Computed values

Compound  Space group  Theory  Result
BaGd2Mn2O7  P42/mnm  r2SCAN+U  manganese 3d occupation number per atom 4.9; manganese 3d band centre (filled states only, Fermi level at zero) -4.37 eV; oxygen 2p occupation number per atom 5.0; oxygen 2p band centre (filled states only, Fermi level at zero) -3.87 eV
Cd$_3$GeBr$_8$  R$\bar{3}$m  r2SCAN+rVV10  cadmium 4d occupation number per atom 10; VBM-referenced center of mass of the occupied Cd 4d partial DOS -7.88 eV; germanium 4s occupation number per atom 2.0; VBM-referenced center of mass of the occupied Ge 4s partial DOS -6.02 eV; germanium 4p occupation number per atom 1.7; bromine 4p occupation number per atom 5.5
Sc$_3$InO  Cmcm  r²SCAN  oxygen 2p occupation number per atom 5.0; oxygen 2p band centre (filled states only, Fermi level at zero) -6.51 eV
Nb$_{12}$CuSn$_3$  Pmmm  r²SCAN  niobium 4d occupation number per atom 4.3; niobium 4d band centre (filled states only, Fermi level at zero) -1.88 eV; copper 3d occupation number per atom 9.6; copper 3d band centre (filled states only, Fermi level at zero) -3.29 eV; tin 5s occupation number per atom 1.2; tin 5s band centre (filled states only, Fermi level at zero) -8.45 eV
RuP$_2$O$_7$  P$\bar{1}$  r²SCAN  ruthenium 4d occupation number per atom 5.8; VBM-referenced center of mass of the occupied Ru 4d partial DOS -3.62 eV; phosphorus 3p occupation number per atom 1.1; VBM-referenced center of mass of the occupied P 3p partial DOS -6.95 eV; oxygen 2p occupation number per atom 4.9; VBM-referenced center of mass of the occupied O 2p partial DOS -4.61 eV
RbCdFeCl$_5$  C2/c  r2SCAN+U+rVV10  rubidium 4p occupation number per atom 6.0; VBM-referenced center of mass of the occupied Rb 4p partial DOS -9.41 eV; cadmium 4d occupation number per atom 10; VBM-referenced center of mass of the occupied Cd 4d partial DOS -7.58 eV; iron 3d occupation number per atom 6.2; VBM-referenced center of mass of the occupied Fe 3d partial DOS -3.58 eV
Y$_8$RuCu$_2$  C2/m  r²SCAN  yttrium 4d occupation number per atom 2.1; yttrium 4d band centre (filled states only, Fermi level at zero) -1.31 eV; ruthenium 4d occupation number per atom 7.5; ruthenium 4d band centre (filled states only, Fermi level at zero) -1.86 eV; copper 3d occupation number per atom 9.6; copper 3d band centre (filled states only, Fermi level at zero) -3.16 eV
CoPd$_2$Te$_2$  Ibam  r²SCAN  tellurium 5p occupation number per atom 4.1; tellurium 5p band centre (filled states only, Fermi level at zero) -4.66 eV
Ca2CuIn6Sn2  P4/mmm  r²SCAN  tin 5s occupation number per atom 1.6; tin 5s band centre (filled states only, Fermi level at zero) -6.88 eV; tin 5p occupation number per atom 2.8; tin 5p band centre (filled states only, Fermi level at zero) -2.59 eV
ScW2Al4  I4/mmm  r²SCAN  scandium 3d occupation number per atom 1.9; scandium 3d band centre (filled states only, Fermi level at zero) -1.96 eV; tungsten 5d occupation number per atom 5.2; tungsten 5d band centre (filled states only, Fermi level at zero) -2.56 eV; aluminum 3p occupation number per atom 2.3; aluminum 3p band centre (filled states only, Fermi level at zero) -3.61 eV
CaCu$_2$In  Pmma  r²SCAN  copper 3d occupation number per atom 9.8; copper 3d band centre (filled states only, Fermi level at zero) -3.09 eV; indium 5s occupation number per atom 1.5; indium 5s band centre (filled states only, Fermi level at zero) -5.62 eV; indium 5p occupation number per atom 2.8; indium 5p band centre (filled states only, Fermi level at zero) -2.36 eV
C$_{14}$H$_{16}$N$_2$O$_6$  P2$_1$/c  r2SCAN+rVV10  nitrogen 2p occupation number per atom 3.7; VBM-referenced center of mass of the occupied N 2p partial DOS -4.98 eV
GaTi$_2$V$_2$Se$_8$  Imm2  r²SCAN  gallium 4s occupation number per atom 1.1; VBM-referenced center of mass of the occupied Ga 4s partial DOS -7.71 eV; gallium 4p occupation number per atom 1.7; titanium 3d occupation number per atom 2.7; VBM-referenced center of mass of the occupied Ti 3d partial DOS -2.65 eV; vanadium 3d occupation number per atom 3.7
Zr$_6$BBi$_2$  P$\bar{6}$2m  r²SCAN  zirconium 4d occupation number per atom 3.1; zirconium 4d band centre (filled states only, Fermi level at zero) -1.72 eV; boron 2p occupation number per atom 2.6; boron 2p band centre (filled states only, Fermi level at zero) -2.33 eV; bismuth 6s occupation number per atom 1.6; bismuth 6s band centre (filled states only, Fermi level at zero) -11.88 eV
ordered LaGe$_{0.25}$Si$_{0.75}$  Pmm2  r²SCAN  lanthanum 5d occupation number per atom 2.2; lanthanum 5d band centre (filled states only, Fermi level at zero) -1.95 eV; lanthanum 4f occupation number per atom 0.1; lanthanum 4f band centre (filled states only, Fermi level at zero) -1.70 eV; germanium 4s occupation number per atom 1.3; germanium 4s band centre (filled states only, Fermi level at zero) -8.67 eV
CaYPd$_4$Ge$_2$  P$\bar{6}$m2  r²SCAN  yttrium 4d occupation number per atom 1.9; yttrium 4d band centre (filled states only, Fermi level at zero) -2.78 eV; palladium 4d occupation number per atom 9.3; palladium 4d band centre (filled states only, Fermi level at zero) -3.38 eV; germanium 4s occupation number per atom 1.5; germanium 4s band centre (filled states only, Fermi level at zero) -8.96 eV
Zr$_2$Ag$_2$Zn$_{15}$  R$\bar{3}$m  r²SCAN  zirconium 4d occupation number per atom 3.7; zirconium 4d band centre (filled states only, Fermi level at zero) -1.80 eV; silver 4d occupation number per atom 9.8; silver 4d band centre (filled states only, Fermi level at zero) -5.36 eV; zinc 3d occupation number per atom 10; zinc 3d band centre (filled states only, Fermi level at zero) -7.83 eV
C$_{10}$H$_{12}$N$_4$O$_2$SZn  P$\bar{1}$  r2SCAN+rVV10  nitrogen 2p occupation number per atom 3.6; VBM-referenced center of mass of the occupied N 2p partial DOS -4.87 eV; hydrogen 1s occupation number per atom 0.6; VBM-referenced center of mass of the occupied H 1s partial DOS -6.12 eV; sulfur 3p occupation number per atom 4.5; VBM-referenced center of mass of the occupied S 3p partial DOS -1.68 eV
Ge2SeS  R3m  r2SCAN+rVV10  germanium 4s occupation number per atom 1.8; VBM-referenced center of mass of the occupied Ge 4s partial DOS -7.41 eV; germanium 4p occupation number per atom 2.0; selenium 4p occupation number per atom 4.2; VBM-referenced center of mass of the occupied Se 4p partial DOS -3.88 eV; sulfur 3p occupation number per atom 4.4
BaGaAl  P4/nmm  r²SCAN  barium 5p occupation number per atom 5.9; barium 5p band centre (filled states only, Fermi level at zero) -14.15 eV; gallium 4s occupation number per atom 1.3; gallium 4s band centre (filled states only, Fermi level at zero) -5.92 eV; gallium 4p occupation number per atom 2.8; gallium 4p band centre (filled states only, Fermi level at zero) -2.22 eV
Hg$_3$ZrSe$_2$Cl$_6$  P$\bar{3}$m1  r2SCAN+rVV10  mercury 5d occupation number per atom 9.9; VBM-referenced center of mass of the occupied Hg 5d partial DOS -5.33 eV; zirconium 4d occupation number per atom 2.4; selenium 4p occupation number per atom 4.6; VBM-referenced center of mass of the occupied Se 4p partial DOS -1.59 eV; chlorine 3p occupation number per atom 5.5
C$_9$H$_{16}$CuN$_2$O$_7$  P$\bar{1}$  r2SCAN+rVV10  nitrogen 2p occupation number per atom 3.8; VBM-referenced center of mass of the occupied N 2p partial DOS -5.42 eV; hydrogen 1s occupation number per atom 0.5; VBM-referenced center of mass of the occupied H 1s partial DOS -6.39 eV; copper 3d occupation number per atom 9.3; VBM-referenced center of mass of the occupied Cu 3d partial DOS -1.96 eV
C$_6$H$_5$N$_3$O$_2$  P2$_1$2$_1$2$_1$  r2SCAN+rVV10  nitrogen 2p occupation number per atom 2.5; VBM-referenced center of mass of the occupied N 2p partial DOS -7.65 eV
La$_3$AlVS$_7$  P6$_3$  r²SCAN  lanthanum 5d occupation number per atom 1.7; lanthanum 4f occupation number per atom 0.2; VBM-referenced center of mass of the occupied La 4f partial DOS -2.50 eV; aluminum 3p occupation number per atom 1.6; vanadium 3d occupation number per atom 3.8; VBM-referenced center of mass of the occupied V 3d partial DOS -1.29 eV
Ta$_5$Nb$_6$Au  Immm  r²SCAN  tantalum 5d occupation number per atom 4.0; tantalum 5d band centre (filled states only, Fermi level at zero) -1.74 eV; niobium 4d occupation number per atom 4.3; niobium 4d band centre (filled states only, Fermi level at zero) -1.86 eV; gold 5d occupation number per atom 9.4; gold 5d band centre (filled states only, Fermi level at zero) -5.59 eV
La$_4$Ag$_3$Au  Pmm2  r²SCAN  lanthanum 5d occupation number per atom 2.2; lanthanum 5d band centre (filled states only, Fermi level at zero) -1.72 eV; lanthanum 4f occupation number per atom 0.1; lanthanum 4f band centre (filled states only, Fermi level at zero) -1.78 eV; silver 4d occupation number per atom 9.7; silver 4d band centre (filled states only, Fermi level at zero) -5.27 eV
RbCuAu$_2$S$_2$  C2/m  r2SCAN+rVV10  rubidium 4p occupation number per atom 6.0; VBM-referenced center of mass of the occupied Rb 4p partial DOS -11.40 eV; copper 3d occupation number per atom 9.7; VBM-referenced center of mass of the occupied Cu 3d partial DOS -2.34 eV; gold 5d occupation number per atom 9.6; VBM-referenced center of mass of the occupied Au 5d partial DOS -4.10 eV
Li$_4$Cu$_3$Cr$_3$Sb$_2$O$_{16}$  Cm  r2SCAN+U  antimony 5p occupation number per atom 1.1; antimony 5p band centre (filled states only, Fermi level at zero) -5.80 eV; oxygen 2p occupation number per atom 5.1; oxygen 2p band centre (filled states only, Fermi level at zero) -3.69 eV
OsTe$_2$  Pnnm  r²SCAN  osmium 5d occupation number per atom 7.3; VBM-referenced center of mass of the occupied Os 5d partial DOS -2.29 eV; tellurium 5s occupation number per atom 1.8; VBM-referenced center of mass of the occupied Te 5s partial DOS -12.08 eV; tellurium 5p occupation number per atom 4.0; VBM-referenced center of mass of the occupied Te 5p partial DOS -4.02 eV
K$_4$MgBr$_6$  R$\bar{3}$c  r2SCAN+rVV10  potassium 3p occupation number per atom 6.0; VBM-referenced center of mass of the occupied K 3p partial DOS -11.77 eV; bromine 4p occupation number per atom 5.8; VBM-referenced center of mass of the occupied Br 4p partial DOS -0.94 eV
SrBi$_2$Sb  P4/mmm  r2SCAN+rVV10  antimony 5p occupation number per atom 3.6; antimony 5p band centre (filled states only, Fermi level at zero) -2.46 eV
Tl$_3$PbBr$_5$  P2$_1$2$_1$2$_1$  r2SCAN+rVV10  thallium 6s occupation number per atom 1.9; VBM-referenced center of mass of the occupied Tl 6s partial DOS -3.39 eV; thallium 6p occupation number per atom 0.9; lead 6s occupation number per atom 2.0; VBM-referenced center of mass of the occupied Pb 6s partial DOS -6.60 eV; lead 6p occupation number per atom 1.4